With DD-RSH-CAM, we obtain for calcium replacing molybdenum in molybdenite (MoS$_{2}$) (P6$_{3}$/mmc, hexagonal) a shortest Ca–S bond length, q = 0 of 2.58 Å, an off-center displacement of Ca (charge state 0) of 0.00 Å, a shortest Ca–S bond length, q = -1 of 2.58 Å and an off-center displacement of Ca (charge state -1) of 0.02 Å.